{"compound": "cubic lithium chloride (100)/PbFCl-type lanthanum fluorosulfide (001)", "method": "r²SCAN+rVV10", "work of separation [J/m²]": 0.246, "shortest distance across [Å]": 2.68, "interface dipole [eV]": -0.419}
{"compound": "trigonal lanthanum oxysulfide (0001)/rhombohedral LaSb5O12 (10-11)", "method": "r²SCAN+rVV10", "work of separation [J/m²]": 0.637, "shortest distance across [Å]": 1.88, "interface dipole [eV]": -1.36}
{"compound": "monolayer tungsten diselenide/tantalum nitride (100) interface", "method": "r²SCAN+rVV10 with HSE06 band edges", "remark": "this method failed a lab check: a barrier's change between two contacts, against spectra", "electron barrier [eV]": 0.429, "hole barrier [eV]": 1.32}
{"compound": "Nb2CaO4", "space_group": "Pbcm, No. 57", "method": "PBEsol", "magnetic moment [μB per atom]": 0.00}
{"compound": "cubic gallium phosphide (110)/trigonal silicon nitride (10-10)", "method": "r²SCAN+rVV10", "work of separation [J/m²]": 1.47, "shortest distance across [Å]": 2.00, "interface dipole [eV]": 1.07}
{"compound": "BeSr2Si2O7", "space_group": "P-421m, No. 113", "method": "r2SCAN", "volume [Å³ per atom]": 12.5}
{"compound": "cubic iron (110)/rhombohedral CaMgC2O6 (10-11)", "method": "r²SCAN+rVV10", "remark": "this method failed a lab check: work of separation", "work of separation [J/m²]": 0.567}
{"compound": "hexagonal tungsten mononitride (10-10)/hexagonal aluminum nitride (10-10) Schottky contact", "method": "r²SCAN+rVV10 with HSE06 band edges", "remark": "this method failed a lab check: a barrier's change between two metals on one substrate", "electron barrier [eV]": 3.29, "hole barrier [eV]": 2.36}
{"compound": "amorphous SrTiO3 on 4H-SiC", "method": "dielectric-dependent PBE0", "remark": "a learned potential made the glass", "calculated insulator gap [eV]": 5.75}
{"compound": "tetragonal tetrapalladium sulfide (001)/cubic tantalum carbide (100)", "method": "r²SCAN+rVV10", "work of separation [J/m²]": 3.12, "shortest distance across [Å]": 2.03, "contact potential [eV]": 1.11}
{"compound": "fcc platinum (100)/chalcopyrite zinc tin antimonide (100)", "method": "r²SCAN+rVV10", "remark": "this method failed a lab check: work of separation", "work of separation [J/m²]": 3.17}
{"compound": "P63/mmc Al5C3N(0001) on P-3m1 Pr2O3(0001)", "method": "r²SCAN+rVV10 with HSE06 band edges", "remark": "4f levels left out", "valence offset (film less substrate) [eV]": 1.83, "conduction offset (film less substrate) [eV]": -1.06}
{"compound": "Fm-3m Rh2P(110) on P63mc AlN(11-20)", "method": "r²SCAN+rVV10", "remark": "this method failed a lab check: work of separation", "work of separation [J/m²]": 2.00}
{"compound": "In0.4375Ga0.5625As0.4375Sb0.5625/AlAs0.125Sb0.875 heterostructure grown on InAs(001)", "method": "HSE06+SOC", "electron barrier from the first layer into the second [eV]": 0.892, "hole barrier from the first layer into the second [eV]": 0.298, "calculated first layer's gap [eV]": 0.307, "calculated second layer's gap [eV]": 1.50}
{"compound": "α-Al (111)/cubic scandium dodecaboride (110)", "method": "r²SCAN+rVV10", "work of separation [J/m²]": 2.52, "shortest distance across [Å]": 2.13, "contact potential [eV]": -1.24}
{"compound": "hexagonal titanium (0001)/trigonal calcium iodide (0001) Schottky contact", "method": "r²SCAN+rVV10 with HSE06 band edges", "remark": "this method failed a lab check: a barrier's change between two metals on one substrate", "electron barrier [eV]": 0.741, "hole barrier [eV]": 3.54}
{"compound": "Pbcn Mo2C(010) on P42/mnm GeO2(110)", "method": "r²SCAN+rVV10", "remark": "this method failed a lab check: work of separation", "work of separation [J/m²]": 2.04}
{"compound": "Al4PtIrNi8Ti2", "space_group": "Pmmm, No. 47", "method": "r2SCAN", "magnetic moment [μB per atom]": 0.00}
{"compound": "bcc sodium (111)/hexagonal aluminum nitride (0001)A Schottky contact, coincidence cell 3", "method": "r²SCAN+rVV10 with HSE06 band edges", "remark": "this method failed a lab check: a barrier's change between two metals on one substrate", "electron barrier [eV]": 2.31, "hole barrier [eV]": 3.33}
{"compound": "In0.4375Ga0.5625As/Al0.5Ga0.5As0.6875Sb0.3125 heterostructure grown on GaAs(001)", "method": "HSE06+SOC", "electron barrier from the first layer into the second [eV]": 0.657, "hole barrier from the first layer into the second [eV]": -0.0852, "calculated first layer's gap [eV]": 0.784, "calculated second layer's gap [eV]": 1.36}
{"compound": "fcc nickel (100)/cubic strontium titanate (100)", "method": "r²SCAN+rVV10", "remark": "this method failed a lab check: work of separation", "work of separation [J/m²]": 2.23}
{"compound": "α-W (100)/α-Al (100)", "method": "r²SCAN+rVV10", "work of separation [J/m²]": 4.85, "shortest distance across [Å]": 2.64, "contact potential [eV]": 0.107}
{"compound": "tetragonal molybdenum disilicide (001)/cubic cadmium fluoride (111)", "method": "r²SCAN+rVV10", "shortest distance across [Å]": 1.70, "interface dipole [eV]": 0.0883}
{"compound": "cubic tantalum carbide (100)/body-centered tetragonal indium (110)", "method": "r²SCAN+rVV10", "work of separation [J/m²]": 1.11, "shortest distance across [Å]": 2.66, "contact potential [eV]": -0.425}